Ti-Fe-Cu compound Ti3FeCu in Fmmm | r2SCAN | formation energy from the elements 0.0 eV/atom